At the r2SCAN+rVV10 level, LiSrScBr6 [P-31c] shows a basal-plane hole effective mass of 14 m_0 and a c-axis hole effective mass of 1.2 m_0.
According to r²SCAN, Ca4 Pb3 Tl1 [P4/mmm, no. 123] has an Im ε_inter at ħω = 0.5 eV of 70, an Im ε_inter at ħω = 0.75 eV of 68, an Im ε_inter at ħω = 1 eV of 22, an Im ε_inter at ħω = 1.25 eV of 12, an Im ε_inter at ħω = 1.5 eV of 8.9 and an Im ε_inter at ħω = 2 eV of 4.2.